First-principles data

rhombohedral MgPbO3 (R3c, #161)
functional: r²SCAN
computed widest gap near the Fermi level: 3.414 eV
computed gap between filled and empty levels: 1.298 eV

rhombohedral ordered Si0.5Ge0.5 (R-3m, #166)
functional: HSE
computed widest gap near the Fermi level: 1.091 eV
computed gap between filled and empty levels: 1.091 eV
lab value: Si0.5Ge0.5 (alloy, amorphous): optical gap = 1.43 eV (film, hydrogenated a-Si,Ge:H, about 50 at.% Ge, magnetron sputtered, Tauc plot)

Ge3Si3N8 (Cc), Ga substituting for Ge (site 1 of 3), 1 in 6
functional: HSE03
computed widest gap near the Fermi level: 3.832 eV
computed gap between filled and empty levels: 0.000 eV

orthorhombic Li4TiO4 (Cmcm, #63), vanadium-on-Ti substitution, 1 out of 4
functional: GGA-PBE
computed widest gap near the Fermi level: 3.276 eV
computed gap between filled and empty levels: 0.396 eV

Li4Cl3Br (Cmmm), S substituting for Cl (site 2 of 2), 1 in 12
functional: HSE06@PBE
computed widest gap near the Fermi level: 4.521 eV
computed gap between filled and empty levels: 1.676 eV
net spin moment of the cell: 1 μB
largest spin moment on one atom: 0.381 μB

spinel CdCr2S4 (Fd-3m, #227), Co_{Cr} center, Co doping level: 12.5%
functional: GGA-PBEsol
computed widest gap near the Fermi level: 0.367 eV
computed gap between filled and empty levels: 0.367 eV
lab value: undoped CdCr2S4 (spinel, Fd-3m): optical gap = 1.6 eV (298 K)

rhombohedral Zn3InAlO6 (R3m, #160), Vac_{O}⁰ center (site 3 of 6), 33-atom simulation cell
functional: LDA
computed widest gap near the Fermi level: 0.677 eV
computed gap between filled and empty levels: 0.677 eV

Cd2SeTe (P3m1), neutral Se-on-Te antisite, 36-atom cell
functional: PW91
computed widest gap near the Fermi level: 0.242 eV
computed gap between filled and empty levels: 0.242 eV

ilmenite-type ZnGeO3 (R-3, #148), Cr_{Ge} center, Cr doping level: 25%
functional: GGA-PBE
computed widest gap near the Fermi level: 1.155 eV
computed gap between filled and empty levels: 0.000 eV

monoclinic CaMgH4 (P21/m, #11), Ca_{Mg}⁰ center, 24-atom simulation cell
functional: LDA
computed widest gap near the Fermi level: 1.819 eV
computed gap between filled and empty levels: 1.819 eV

Na2Te (Fm-3m)
functional: HSE06@PBE
computed widest gap near the Fermi level: 2.741 eV
computed gap between filled and empty levels: 2.741 eV

triclinic YScAlN3 (P1, #1)
functional: PBE0
computed widest gap near the Fermi level: 2.165 eV
computed gap between filled and empty levels: 2.165 eV